K2MgCoH6 (P-3), neutral K interstitial, 30-atom cell by PBEsol+SOC → DOS near EF (about ±0.4 eV) 0.204 states/eV per atom, total magnetic moment per cell 3.678 Bohr magnetons, highest spin magnetic moment among all atomic sites 0.746 Bohr magnetons, largest single-atom μ_orb (magnitude) 0.030 Bohr magnetons
corundum-type V2O3 (R-3c), Cd substituting for V, 1 in 16 by PBEsol (remark: doubtful) → DOS near EF (about ±0.4 eV) 0.662 states/eV per atom, spin polarisation near the Fermi level 27.38 %, total magnetic moment per cell 9.765 Bohr magnetons, highest spin magnetic moment among all atomic sites 1.224 Bohr magnetons
Mn4CrO8 (C2/m), Ni substituting for Mn (site 2 of 3), 1 in 8 by r²SCAN (remark: not the ground state) → DOS near EF (about ±0.4 eV) 0.122 states/eV per atom, spin polarisation near the Fermi level 25.02 %, total magnetic moment per cell 33 Bohr magnetons, highest spin magnetic moment among all atomic sites 4.196 Bohr magnetons
V₂AlC MAX phase, Mo on the Al site, 1-in-8 replacement by HSE06 → DOS near EF (about ±0.4 eV) 0.424 states/eV per atom
L12 TiPt₃ (No. 221), Bi on the Pt site, 1-in-24 replacement by optB86b-vdW → DOS near EF (about ±0.4 eV) 0.933 states/eV per atom
Nb3WAl2C2 (P3m1), B substituting for C (next to 6 Nb), 1 in 8 by r²SCAN → DOS near EF (about ±0.4 eV) 0.351 states/eV per atom
Ba₂Ag intermetallic (No. 157), Pd on the Ag site (site 1 of 2), 1-in-9 replacement by PBEsol → DOS near EF (about ±0.4 eV) 1.076 states/eV per atom
Mo3Ni2N (P4132), neutral Ni vacancy, 24-atom cell by BEEF-vdW (remark: doubtful: the average over energy may be far from the value at the Fermi level itself, and can even change the other way) → DOS near EF (about ±0.4 eV) 0.689 states/eV per atom
Mg₅ZnIn₂ intermetallic (No. 12), neutral In vacancy, calculated in a cell of 32 atoms by HSE06 → DOS near EF (about ±0.4 eV) 0.356 states/eV per atom
Ba₂CaAu₃Sn₄ intermetallic (No. 115), neutral O interstitial defect, calculated in a cell of 30 atoms by HSE06 → DOS near EF (about ±0.4 eV) 0.372 states/eV per atom
Ru₄Rh₃Co₅ intermetallic (No. 156), Pd on the Ru site (site 1 of 4), doped with 8.33% palladium by r²SCAN → DOS near EF (about ±0.4 eV) 1.046 states/eV per atom, spin polarisation near the Fermi level -7.59 %, total magnetic moment per cell 32.29 Bohr magnetons, highest spin magnetic moment among all atomic sites 2.078 Bohr magnetons
As4 P1 Se3 Y8 (No. 166) by PBEsol → DOS near EF (about ±0.4 eV) 0.286 states/eV per atom
Sc₅Ga₃ intermetallic (No. 12), Ge on the Ga site (site 2 of 2), 1-in-12 replacement by PBEsol → DOS near EF (about ±0.4 eV) 0.955 states/eV per atom
Pt₄NiCuAl₉ intermetallic (No. 8), neutral Al vacancy (site 8 of 9), calculated in a cell of 45 atoms by HSE06 → DOS near EF (about ±0.4 eV) 0.346 states/eV per atom
Mg₃IrZn₈ intermetallic (No. 8), neutral Zn vacancy (site 2 of 4), calculated in a cell of 36 atoms by HSE06 → DOS near EF (about ±0.4 eV) 0.165 states/eV per atom
zirconium titanium antimonide (Zr₃Ti₂Sb₃) (No. 193), W on the Ti site, 1-in-8 replacement by rev-vdW-DF2 → DOS near EF (about ±0.4 eV) 0.899 states/eV per atom
FePt2Ni5 (Cmmm), neutral Ni vacancy (site 3 of 3), 32-atom cell by TM → DOS near EF (about ±0.4 eV) 1.021 states/eV per atom, spin polarisation near the Fermi level -48.02 %, total magnetic moment per cell 28.1 Bohr magnetons, highest spin magnetic moment among all atomic sites 3.047 Bohr magnetons
AlB2-type MgB₂ (No. 191), F on the B site, 1-in-48 replacement by r2SCAN+SOC → DOS near EF (about ±0.4 eV) 0.169 states/eV per atom
Y₅Ag intermetallic (No. 123), Ta on the Y site (site 1 of 3), 1-in-20 replacement by PBEsol → DOS near EF (about ±0.4 eV) 1.330 states/eV per atom
SrAu₆Ga₄ intermetallic (No. 187), Sn on the Ga site (9-fold site), 1-in-12 replacement by r2SCAN+SOC → DOS near EF (about ±0.4 eV) 0.315 states/eV per atom
CaZn₂Ga₃ intermetallic (No. 191), Au on the Zn site, 1-in-12 replacement by r2SCAN+SOC → DOS near EF (about ±0.4 eV) 0.313 states/eV per atom
lanthanum ruthenium indium boride (LaRu₂In₂B) (No. 123), P on the B site, 1-in-4 replacement by HISS → DOS near EF (about ±0.4 eV) 0.300 states/eV per atom
Ti₄Mo₃Al₉ intermetallic (No. 123), neutral Ti vacancy (site 2 of 3), calculated in a cell of 32 atoms by MS-PBEl → DOS near EF (about ±0.4 eV) 0.602 states/eV per atom
BaAu12 (C2/m), In substituting for Au (site 2 of 3), 1 in 24 by PBEsol → DOS near EF (about ±0.4 eV) 0.273 states/eV per atom